Calculated properties

formula; symmetry; case; theory; remark; lattice thermal conductivity κL at 200 K [W/(m K)]; lattice thermal conductivity κL at 400 K [W/(m K)]; lattice thermal conductivity κL at 600 K [W/(m K)]
BN; F-43m; H on N's site, neutral, H relaxed off the site, 1e20 defects/cm³; HSE06 (partly with r2SCAN force constants) + T-matrix and Boltzmann transport; "the same calculation in r2SCAN missed its lab check; from a small supercell, whose images affect the defect strongly; rough, as a distortion around the defect is nearly unstable"; 521; 264; 228
B1 MgO; -; substitutional Re impurity at the Mg site (ReMg), charge state +2, 3 unpaired electrons, free-carrier scattering neglected, defect concentration 1 × 10²⁰ cm⁻³; r2SCAN + T-matrix and Boltzmann transport; "this method missed its lab check on dopants that give free carriers; the defect's scattering is probably a little low; leaves out scattering by the defect's spin or reorientation"; 48.1; 28.3; 19.4